Calculated properties

According to PBEsol, Rb₄AgFeF₈ (C2/m) (-1% axial strain in the [010] direction) (remark: not the ground state) has a largest atomic spin magnetic moment of 3.700 Bohr magnetons, an energy difference ΔE with respect to the unstrained lattice of 0.402 meV per atom and a uniaxial normal stress (compression negative) of -0.683 GPa.

According to PBE, Co9HgTlPb (I4mm) has a largest atomic spin magnetic moment of 1.770 Bohr magnetons.

At the PBE level, EuIr₂Ge₂ (I4/mmm) shows a largest atomic spin magnetic moment of 6.487 Bohr magnetons.

According to r2SCAN, NaMnCu₂F₇ (C2/c) has a largest atomic spin magnetic moment of 4.580 Bohr magnetons.

At the PBE level, V₃MnAs₂ (Pm) shows a largest atomic spin magnetic moment of 3.120 Bohr magnetons.

At the PBE level, ZrCoAl (Amm2) shows a largest atomic spin magnetic moment of 0.000 Bohr magnetons.

At the rev-vdW-DF2 level, AuFeOS (R3m) (biaxially strained by +2.4% in the (0001) plane, cell otherwise fixed) shows a largest atomic spin magnetic moment of 1.736 Bohr magnetons, an energy difference ΔE with respect to the unstrained lattice of 11.63 meV per atom and a direction-averaged in-plane stress σip (positive for tension) of 5.177 GPa.

According to PBE, HfTi₂VO₈ (P2) has a largest atomic spin magnetic moment of 0.884 Bohr magnetons.

According to r2SCAN, Li₃Ni₃SiO₈ (P2/m) has a largest atomic spin magnetic moment of 0.910 Bohr magnetons.

According to PBE+U, Na2Fe2C2O7 (P-31c) has a largest atomic spin magnetic moment of 3.660 Bohr magnetons.

According to r2SCAN, K₂Fe₃ZrF₁₂ (R-3m) has a largest atomic spin magnetic moment of 3.700 Bohr magnetons.

At the PBE level, CrMn₂Si₆ (C222) shows a largest atomic spin magnetic moment of 1.210 Bohr magnetons.